compound, space group, functional, remark, result
YPtAu2, I-4m2, r2SCAN meta-GGA, -, average atomic basin volume of yttrium from Bader analysis 13.1 Å^3; average atomic basin volume of platinum from Bader analysis 21.0 Å^3; average atomic basin volume of gold from Bader analysis 20.4 Å^3
Rb₂TlPuO₆ (rubidium thallium plutonium oxide), No. 139, r2SCAN meta-GGA, -, Pu spin moment magnitude (with SOC) 0.96 μ_B
Zr-Ga-Sn compound Zr₅Ga₂Sn₂, No. 64, r2SCAN meta-GGA, -, R at λ = 450 nm 44 %; R at λ = 550 nm 45 %; R at λ = 633 nm 46 %; R at λ = 650 nm 46 %
Sr2Pb2DyCu3O8, P4/mmm, r2SCAN meta-GGA, 4f levels left out; 4f moments left out, linear pressure coefficient of E_g -1.6 meV/GPa; calculated band gap volume deformation potential 0.18 eV; logarithmic volume derivative of the magnetic moment 0.28; bulk modulus 114 GPa